{"compound": "MgZnO2", "space_group": "Pmc21", "method": "DFT-r2SCAN", "ΔH_f [eV/atom]": -2.25}